First-principles data

ordered Hf0.25Ti0.75O2 in P-1
functional: r2SCAN meta-GGA
bulk modulus: 147 GPa

V5ZnGa4 in P4/mmm
functional: r2SCAN meta-GGA
net moment: 0.0 μB/atom

Y6IrO12 in R-3, (21-31) slab
functional: r2SCAN meta-GGA
surface energy: 1.1 J/m2

TaGe in P2_13
functional: r2SCAN meta-GGA
volume: 17 Å³/atom

Sr8Ni in Fm-3m, (331) surface
functional: r2SCAN meta-GGA
work function: 2.6 eV

YVNi2Sn2 in R3m
functional: HSE06 hybrid DFT
computed least direct gap: 1.10 eV

Cs2LiNbTe4 in Fddd
functional: r²SCAN+rVV10 with independent particles and HSE06's gap
spread of the onset of absorption between polarisations: 0.52 eV
electronic permittivity by independent particles: 5.82
limiting solar efficiency of a film 500 nm thick: 23.3 %
absorption coefficient at 589 nm: 6.85 per μm

orthorhombic ZnGeN2 in Pna21
functional: an independent-particle absorption spectrum (r²SCAN, shifted to HSE06's gap)
computed height of the onset of absorption above the band gap: 0.05 eV
birefringence at 589 nm: 0.020
refractive index at 589 nm: 2.30
experiment: ZnGeN2 (Pna21): refractive index = 2.46 (film, at 632.8 nm, along c, ellipsometry)

V6PdGe in Pm-3
functional: r2SCAN meta-GGA
volume: 14 Å³/atom

HfNbInC in P6_3mc, spin-orbit: if heavy
functional: the Boltzmann equation for a metal (on r²SCAN's electron-phonon coupling, with PBEsol's spin-orbit correction)
phonon-limited resistivity at 300 K in r2SCAN, with any correction for spin-orbit coupling: 31.16 μΩ cm
phonon-limited resistivity at 300 K along the best direction: 28.42 μΩ cm
ratio of the highest to the lowest resistivity by direction: 1.36
mean free path of electrons at 300 K in r2SCAN, with any correction for spin-orbit coupling: 11.1 nm
Drude lifetime of the electrons at 300 K in r2SCAN, with any correction for spin-orbit coupling: 18.7 fs
resistivity at 300 K of a square wire 8 nm wide in r2SCAN, with any correction for spin-orbit coupling: 59.9 μΩ cm

HfCo3B2 in P6/mmm
functional: r2SCAN meta-GGA
energy of formation: -0.5 eV/atom

Li6TlPb3 in P2_1/m
functional: r2SCAN meta-GGA
density: 6.93 g/cm³
energy above competing phases: 14 meV/atom
cohesive energy: 2.32 eV/atom
states at Fermi level: 0.24 per eV per atom